DFT results

- Pr2OS2 in P21/c: the Bethe-Salpeter equation (on r2SCAN's bands) lowest singlet exciton binding energy from the Bethe–Salpeter equation 0.377 eV, E(S_1) − E(T_1) 35.5 meV, oscillator strength f of the lowest-energy bright exciton, maximized over light polarization 0.7 per nm³, first bright exciton's total oscillator strength 0.241 per nm³, energy of the first non-dark singlet exciton relative to the lowest singlet 0.000 meV, splitting between the lowest singlet and the lowest bright exciton 0.000 meV
- monoclinic thorium silicate in P21/c: the Bethe-Salpeter equation (on r2SCAN's bands) lowest singlet exciton binding energy from the Bethe–Salpeter equation 1.040 eV, E(S_1) − E(T_1) 31.7 meV, oscillator strength f of the lowest-energy bright exciton, maximized over light polarization 0.707 per nm³, first bright exciton's total oscillator strength 0.24 per nm³, energy of the first non-dark singlet exciton relative to the lowest singlet 0.000 meV, splitting between the lowest singlet and the lowest bright exciton 0.000 meV
- orthorhombic PrLuO3 in Pnma: the Bethe-Salpeter equation (on r2SCAN's bands) lowest singlet exciton binding energy from the Bethe–Salpeter equation 0.904 eV, oscillator strength f of the lowest-energy bright exciton, maximized over light polarization 0.4 per nm³, first bright exciton's total oscillator strength 0.146 per nm³, energy of the first non-dark singlet exciton relative to the lowest singlet 0.000 meV, splitting between the lowest singlet and the lowest bright exciton 1 meV
- cubic Sr4Ta6O19 in I23: the Bethe-Salpeter equation (on r2SCAN's bands) lowest singlet exciton binding energy from the Bethe–Salpeter equation 0.358 eV, E(S_1) − E(T_1) 0.800 meV, energy of the first non-dark singlet exciton relative to the lowest singlet 219 meV
- trigonal Sr2MgH6 in P-3m1: the Bethe-Salpeter equation (on r2SCAN's bands) lowest singlet exciton binding energy from the Bethe–Salpeter equation 0.310 eV, oscillator strength f of the lowest-energy bright exciton, maximized over light polarization 9.2 per nm³, first bright exciton's total oscillator strength 3.08 per nm³, energy of the first non-dark singlet exciton relative to the lowest singlet 162 meV, splitting between the lowest singlet and the lowest bright exciton 162 meV
- GaAl3O6 in P-1: the Bethe-Salpeter equation (on r2SCAN's bands) lowest singlet exciton binding energy from the Bethe–Salpeter equation 0.539 eV, oscillator strength f of the lowest-energy bright exciton, maximized over light polarization 3.26 per nm³, first bright exciton's total oscillator strength 1.09 per nm³, energy of the first non-dark singlet exciton relative to the lowest singlet 0.000 meV, splitting between the lowest singlet and the lowest bright exciton 0.000 meV
- LiNbO2 in P63/mmc: the Bethe-Salpeter equation (on r2SCAN's bands) lowest singlet exciton binding energy from the Bethe–Salpeter equation 0.179 eV, E(S_1) − E(T_1) 55.8 meV, oscillator strength f of the lowest-energy bright exciton, maximized over light polarization 2.9 per nm³, first bright exciton's total oscillator strength 1.96 per nm³, energy of the first non-dark singlet exciton relative to the lowest singlet 0.000 meV, splitting between the lowest singlet and the lowest bright exciton 0.000 meV
- rhombohedral BaGa2Sb2O7 in R32: the Bethe-Salpeter equation (on r2SCAN's bands) lowest singlet exciton binding energy from the Bethe–Salpeter equation 0.989 eV, splitting between the lowest singlet and the lowest bright exciton 0.000 meV, energy of the first non-dark singlet exciton relative to the lowest singlet 0.000 meV, first bright exciton's total oscillator strength 4.57 per nm³, oscillator strength f of the lowest-energy bright exciton, maximized over light polarization 6.9 per nm³, E(S_1) − E(T_1) 600.2 meV
- orthorhombic Na5AsSe4Br2 in Amm2, gap: G0W0: the Bethe-Salpeter equation (on r2SCAN's bands) lowest singlet exciton binding energy from the Bethe–Salpeter equation 0.957 eV, splitting between the lowest singlet and the lowest bright exciton 829 meV, energy of the first non-dark singlet exciton relative to the lowest singlet 642 meV, first bright exciton's total oscillator strength 0.20 per nm³, oscillator strength f of the lowest-energy bright exciton, maximized over light polarization 0.6 per nm³, E(S_1) − E(T_1) 265.3 meV
- monoclinic Bi2(SeO3)2(SeO4) in C2/c: the Bethe-Salpeter equation (on r2SCAN's bands) lowest singlet exciton binding energy from the Bethe–Salpeter equation 0.682 eV, E(S_1) − E(T_1) 530.9 meV, oscillator strength f of the lowest-energy bright exciton, maximized over light polarization 1.6 per nm³, first bright exciton's total oscillator strength 0.54 per nm³, energy of the first non-dark singlet exciton relative to the lowest singlet 0.000 meV, splitting between the lowest singlet and the lowest bright exciton 30 meV
- orthorhombic AsHS2 in Pna21, gap: G0W0: the Bethe-Salpeter equation (on r2SCAN's bands) lowest singlet exciton binding energy from the Bethe–Salpeter equation 0.712 eV, splitting between the lowest singlet and the lowest bright exciton 0.000 meV, energy of the first non-dark singlet exciton relative to the lowest singlet 0.000 meV, first bright exciton's total oscillator strength 0.18 per nm³, oscillator strength f of the lowest-energy bright exciton, maximized over light polarization 0.5 per nm³, E(S_1) − E(T_1) 232.4 meV
- NdBiAl2O6 in R3, gap: G0W0: the Bethe-Salpeter equation (on r2SCAN's bands) lowest singlet exciton binding energy from the Bethe–Salpeter equation 0.268 eV, splitting between the lowest singlet and the lowest bright exciton 0.000 meV, energy of the first non-dark singlet exciton relative to the lowest singlet 0.000 meV, first bright exciton's total oscillator strength 0.83 per nm³, oscillator strength f of the lowest-energy bright exciton, maximized over light polarization 2.5 per nm³
- double perovskite Ba2SmSbO6: the Bethe-Salpeter equation (on r2SCAN's bands) lowest singlet exciton binding energy from the Bethe–Salpeter equation 0.482 eV, E(S_1) − E(T_1) 222.3 meV, energy of the first non-dark singlet exciton relative to the lowest singlet 482 meV
- CsLiBrCl in Cmcm: the Bethe-Salpeter equation (on r2SCAN's bands) lowest singlet exciton binding energy from the Bethe–Salpeter equation 1.062 eV, E(S_1) − E(T_1) 228.1 meV, oscillator strength f of the lowest-energy bright exciton, maximized over light polarization 7.68 per nm³, first bright exciton's total oscillator strength 2.56 per nm³, energy of the first non-dark singlet exciton relative to the lowest singlet 0.000 meV, splitting between the lowest singlet and the lowest bright exciton 0.000 meV
- orthorhombic Zn3Zr2O7 in Cmc21: the Bethe-Salpeter equation (on r2SCAN's bands) lowest singlet exciton binding energy from the Bethe–Salpeter equation 0.215 eV, E(S_1) − E(T_1) 14.9 meV, energy of the first non-dark singlet exciton relative to the lowest singlet 0.000 meV, splitting between the lowest singlet and the lowest bright exciton 205 meV
- calcium-ferrite-type CaCo2O4: the Bethe-Salpeter equation (on r2SCAN's bands) lowest singlet exciton binding energy from the Bethe–Salpeter equation 0.660 eV, E(S_1) − E(T_1) 544.7 meV, energy of the first non-dark singlet exciton relative to the lowest singlet 39 meV
- monoclinic Ga2Si2O7 in P21/c: the Bethe-Salpeter equation (on r2SCAN's bands) lowest singlet exciton binding energy from the Bethe–Salpeter equation 0.585 eV, E(S_1) − E(T_1) 112.5 meV, oscillator strength f of the lowest-energy bright exciton, maximized over light polarization 0.57 per nm³, first bright exciton's total oscillator strength 0.19 per nm³, energy of the first non-dark singlet exciton relative to the lowest singlet 0.000 meV, splitting between the lowest singlet and the lowest bright exciton 0.000 meV
- cubic BaSrZnWO6 in F-43m, gap: HSE06: the Bethe-Salpeter equation (on r2SCAN's bands) lowest singlet exciton binding energy from the Bethe–Salpeter equation 1.095 eV, splitting between the lowest singlet and the lowest bright exciton 351 meV, energy of the first non-dark singlet exciton relative to the lowest singlet 197 meV, first bright exciton's total oscillator strength 2.23 per nm³, oscillator strength f of the lowest-energy bright exciton, maximized over light polarization 2.2 per nm³, E(S_1) − E(T_1) 357.5 meV
- trigonal PbAlIO6 in P312: the Bethe-Salpeter equation (on r2SCAN's bands) lowest singlet exciton binding energy from the Bethe–Salpeter equation 0.424 eV, oscillator strength f of the lowest-energy bright exciton, maximized over light polarization 2.22 per nm³, first bright exciton's total oscillator strength 0.74 per nm³, energy of the first non-dark singlet exciton relative to the lowest singlet 0.000 meV, splitting between the lowest singlet and the lowest bright exciton 0.000 meV
- (CH3NH3)2CdI4 in Cmce: the Bethe-Salpeter equation (on r2SCAN's bands) lowest singlet exciton binding energy from the Bethe–Salpeter equation 0.645 eV, splitting between the lowest singlet and the lowest bright exciton 142 meV, energy of the first non-dark singlet exciton relative to the lowest singlet 142 meV, first bright exciton's total oscillator strength 0.35 per nm³, oscillator strength f of the lowest-energy bright exciton, maximized over light polarization 1.06 per nm³, E(S_1) − E(T_1) 221.4 meV
- orthorhombic NaSi2N3 in Cmc21: the Bethe-Salpeter equation (on r2SCAN's bands) lowest singlet exciton binding energy from the Bethe–Salpeter equation 0.367 eV, energy of the first non-dark singlet exciton relative to the lowest singlet 0.000 meV
- monoclinic NbAs3O8 in Pc: the Bethe-Salpeter equation (on r2SCAN's bands) lowest singlet exciton binding energy from the Bethe–Salpeter equation 0.473 eV, E(S_1) − E(T_1) 103.3 meV, energy of the first non-dark singlet exciton relative to the lowest singlet 0.000 meV, splitting between the lowest singlet and the lowest bright exciton 281 meV
- scheelite zirconium germanate: the Bethe-Salpeter equation (on r2SCAN's bands) lowest singlet exciton binding energy from the Bethe–Salpeter equation 0.701 eV, E(S_1) − E(T_1) 91.2 meV, oscillator strength f of the lowest-energy bright exciton, maximized over light polarization 2.5 per nm³, first bright exciton's total oscillator strength 1.69 per nm³, energy of the first non-dark singlet exciton relative to the lowest singlet 0.000 meV, splitting between the lowest singlet and the lowest bright exciton 0.000 meV
- BaTiSi3O9 in P-6c2, gap: HSE06: the Bethe-Salpeter equation (on r2SCAN's bands) lowest singlet exciton binding energy from the Bethe–Salpeter equation 1.683 eV, splitting between the lowest singlet and the lowest bright exciton 0.000 meV, energy of the first non-dark singlet exciton relative to the lowest singlet 0.000 meV, first bright exciton's total oscillator strength 0.50 per nm³, oscillator strength f of the lowest-energy bright exciton, maximized over light polarization 1.5 per nm³, E(S_1) − E(T_1) 231.6 meV
- tetragonal RbAuS2 in P4/mbm: the Bethe-Salpeter equation (on r2SCAN's bands) lowest singlet exciton binding energy from the Bethe–Salpeter equation 0.753 eV, E(S_1) − E(T_1) 213.1 meV, oscillator strength f of the lowest-energy bright exciton, maximized over light polarization 8.0 per nm³, first bright exciton's total oscillator strength 2.66 per nm³, energy of the first non-dark singlet exciton relative to the lowest singlet 511 meV, splitting between the lowest singlet and the lowest bright exciton 605 meV
- c-indium(III) oxide: the Bethe-Salpeter equation (on r2SCAN's bands) lowest singlet exciton binding energy from the Bethe–Salpeter equation 0.169 eV, energy of the first non-dark singlet exciton relative to the lowest singlet 169 meV
- layered LiCoO2 in R-3m: the Bethe-Salpeter equation (on r2SCAN's bands) lowest singlet exciton binding energy from the Bethe–Salpeter equation 1.429 eV, E(S_1) − E(T_1) 672.0 meV, oscillator strength f of the lowest-energy bright exciton, maximized over light polarization 0.8 per nm³, first bright exciton's total oscillator strength 0.27 per nm³, energy of the first non-dark singlet exciton relative to the lowest singlet 904 meV, splitting between the lowest singlet and the lowest bright exciton 904 meV
- rock-salt SrO in Fm-3m: the Bethe-Salpeter equation (on r2SCAN's bands) lowest singlet exciton binding energy from the Bethe–Salpeter equation 0.516 eV, E(S_1) − E(T_1) 45.8 meV, oscillator strength f of the lowest-energy bright exciton, maximized over light polarization 4.3 per nm³, first bright exciton's total oscillator strength 4.33 per nm³, energy of the first non-dark singlet exciton relative to the lowest singlet 8 meV, splitting between the lowest singlet and the lowest bright exciton 8 meV
- monoclinic RbYAs4O12 in C2/c: the Bethe-Salpeter equation (on r2SCAN's bands) lowest singlet exciton binding energy from the Bethe–Salpeter equation 0.945 eV, splitting between the lowest singlet and the lowest bright exciton 119 meV, energy of the first non-dark singlet exciton relative to the lowest singlet 119 meV, first bright exciton's total oscillator strength 0.18 per nm³, oscillator strength f of the lowest-energy bright exciton, maximized over light polarization 0.55 per nm³, E(S_1) − E(T_1) 332.0 meV
- monoclinic Al2C4As2N2H16S7 in C2/c: the Bethe-Salpeter equation (on r2SCAN's bands) lowest singlet exciton binding energy from the Bethe–Salpeter equation 0.948 eV, splitting between the lowest singlet and the lowest bright exciton 221 meV, energy of the first non-dark singlet exciton relative to the lowest singlet 15 meV, first bright exciton's total oscillator strength 0.09 per nm³, oscillator strength f of the lowest-energy bright exciton, maximized over light polarization 0.3 per nm³, E(S_1) − E(T_1) 395.6 meV
- monoclinic barium dititanate in C2: the Bethe-Salpeter equation (on r2SCAN's bands) lowest singlet exciton binding energy from the Bethe–Salpeter equation 0.841 eV, E(S_1) − E(T_1) 18.9 meV, energy of the first non-dark singlet exciton relative to the lowest singlet 310 meV, splitting between the lowest singlet and the lowest bright exciton 587 meV
- monoclinic Tm(SeO3)F in P21/c: the Bethe-Salpeter equation (on r2SCAN's bands) lowest singlet exciton binding energy from the Bethe–Salpeter equation 1.356 eV, E(S_1) − E(T_1) 925.2 meV, oscillator strength f of the lowest-energy bright exciton, maximized over light polarization 4.5 per nm³, first bright exciton's total oscillator strength 1.50 per nm³, energy of the first non-dark singlet exciton relative to the lowest singlet 12 meV, splitting between the lowest singlet and the lowest bright exciton 12 meV